Crystal & Symmetry & System & Functional & Remark & Surface energy [J/m²] \\
\hline
ScHfIrCo & F-43m & (110) slab, d_slab = 6.7 Å & DFT-PBEsol & - & 1.94 \\
CaCu2Al & R3m & (11-20) slab, d_slab = 8.3 Å & DFT-HSE06 & doubtful: it includes the strain energy of another functional's geometry & 1.09 \\
SrAuZnSi2 & I-4m2 & (100) slab, d_slab = 6.4 Å & DFT-r2SCAN & - & 1.00 \\
LaAlGe2 & Cmcm & (001) slab, d_slab = 7.1 Å & DFT-PBEsol & - & 0.57 \\
Ag3CuAl3 & I4mm & (110) slab, d_slab = 10.5 Å & MACE-MPA-0 (machine-learned potential) & - & 0.86 \\
Ti3MoIr2 & Cmmm & (100) surface, 8.7 Å film & DFT-r2SCAN & - & 2.60 \\
Ca6IrAg5 & Cmmm & (100) surface, 7.6 Å film & MACE-MPA-0 (machine-learned potential) & - & 0.56 \\
CaZn4Al2 & I4/mmm & (101) slab, d_slab = 12.3 Å & optB88-vdW & doubtful: it includes the strain energy of another functional's geometry & 0.80 \\
Fe2Co3Ge & P-3m1 & (10-10) slab, d_slab = 3.4 Å & PET-OMat-S (machine-learned potential) & - & 2.35 \\
CaZnO2 & P3121 & (10-10) slab, d_slab = 15.7 Å & rigid-ion Morse (force field) & - & 1.15 \\
ilmenite nickel titanium trioxide & - & (11-20) slab, d_slab = 5.0 Å & PET-OMat-S (machine-learned potential) & not the ground state & 1.28 \\
Y2ScAg & P4/mmm & (110) slab, d_slab = 7.4 Å & SevenNet-0 (machine-learned potential) & - & 0.67 \\
MgCo5Ga4 & P4/mmm & (110) slab, d_slab = 8.1 Å & DFT-PBEsol & - & 1.81 \\
ScAgSe2 & P-3m1 & (10-10) surface, 10.0 Å film & MACE-MPA-0 (machine-learned potential) & - & 0.48 \\
NaFeF3 (sodium iron trifluoride) & Pnma & (100) slab, d_slab = 8.5 Å & WC & doubtful: it includes the strain energy of another functional's geometry & 0.57 \\
Hf2Ni4ZnAl & P-3m1 & (10-10) slab, d_slab = 3.5 Å & r2SCAN+rVV10 & - & 2.91 \\